Ta2Sn in I4/mmm
functional: rSCAN
remark: doubtful: it includes the strain energy of another functional's geometry
E_form: -0.04 eV atom⁻¹

CsO in Cmce
functional: GAM
remark: doubtful: it includes the strain energy of another functional's geometry
E_form: -0.79 eV atom⁻¹
measured: Cs2O2 (Immm): formation enthalpy -497.87 kJ/mol (298.15 K)

LaRu2GeAs in I4mm
functional: DFT-PBEsol
E_form: -0.76 eV atom⁻¹

ZrWTi2 in Fm-3m
functional: MACE-MPA-0 (machine-learned potential)
E_form: 0.13 eV atom⁻¹

Cd6Se4TeS in Cm
functional: DFT-HSE06
remark: doubtful: it includes the strain energy of another functional's geometry
E_form: -0.73 eV atom⁻¹

Be3Zn5S8 in P3m1
functional: DFT-r2SCAN
E_form: -1.04 eV atom⁻¹

Ti5V in P-62m
functional: DFT-HSE06
remark: doubtful: it includes the strain energy of another functional's geometry
E_form: 0.09 eV atom⁻¹

ordered Cd0.8Zn0.2S0.8Se0.2 in R3m
functional: DFT-r2SCAN
E_form: -0.83 eV atom⁻¹